Computed values

Compound & Space group & System & Method & Remark & Result \\
\hline
hexagonal SnAg$_{5}$ & P$\bar{6}$2m & +1% biaxial strain parallel to (0001) & PET-OMat-S (machine-learned potential) & - & lowest optical phonon at the zone centre (negative if imaginary) 61.90 cm⁻¹ \\
trigonal Ga$_{2}$YSi$_{2}$ & P$\bar{3}$m1 & - & HSE06 & - & density of states within about 0.2 eV of the Fermi level 0.250 states/eV per atom \\
Cu2In & Cmcm & at 4 GPa & PET-MAD-S 1.6 (machine-learned potential) & without LO-TO splitting & highest zone-center phonon frequency 220 cm⁻¹ \\
cubic InPd$_{3}$C & Pm$\bar{3}$m & - & r2SCAN & - & formation energy -0.03 eV per atom \\
monoclinic In$_{4}$Al$_{3}$P$_{6}$Bi & Cm & - & HISS+SOC & - & calculated band gap 1.44 eV \\
triclinic AlGa$_{3}$In$_{2}$P$_{2}$As$_{4}$ & P1 & - & r2SCAN & - & formation energy -0.45 eV per atom \\
rhombohedral MoV$_{2}$TiO$_{6}$ & R3 & - & PET-OMat-S (machine-learned potential) & - & shear modulus (Hill average) 68.23 GPa; Young's modulus (Hill average) 181.1 GPa; elastic constant C11 271.4 GPa; elastic constant C12 131.0 GPa; elastic constant C13 130.8 GPa; elastic constant C33 245.7 GPa \\
ScMnNiPt & F-43m & - & MACE-MPA-0 (machine-learned potential) & - & lowest optical phonon at the zone centre (negative if imaginary) 89.88 cm⁻¹ \\
trigonal AuInSb$_{2}$ & P3m1 & - & LDA & - & volume 30.2 Å³ per atom \\
Mn2CdHgS3Se & Pm & - & EV93 & not the ground state & hole mass (harmonic mean over directions) 0.369 m_e; largest spin moment on one atom 4.368 μB \\
monoclinic Al$_{5}$P$_{3}$As$_{2}$ & Cm & - & PBEsol & - & hole mass (harmonic mean over directions) 0.338 m_e \\
Hf3RhCu2 & P4/mmm & - & SevenNet-l3i5 (machine-learned potential) & without LO-TO splitting & highest zone-center phonon frequency 156 cm⁻¹ \\
SrYAl4 & F-43m & -0.5% biaxial strain in the (110) plane & r2SCAN & - & density 3.666 g/cm³; mean distance to the nearest neighbour 2.986 Å; shortest distance from Al to its first shell of neighbours 2.820 Å; longest distance from Al to its first shell of neighbours 2.860 Å; strain normal to the (110) plane 0.271 % \\
MgZn3Ge2O8 & R-3m & - & PBEsol & - & volume 10.3 Å³ per atom \\
Nb3Mo5 & C2 & - & PET-OMAD-S (machine-learned potential) & - & shear modulus (Hill average) 73.35 GPa; Young's modulus (Hill average) 197.8 GPa; Poisson's ratio (Hill average) 0.349; longitudinal speed of sound in a polycrystal 5.674 km/s; transverse speed of sound in a polycrystal 2.735 km/s; elastic Debye temperature 362.9 K \\
Ti4AsInN2 & P-6m2 & - & r2SCAN & - & density of states within about 0.2 eV of the Fermi level 0.472 states/eV per atom \\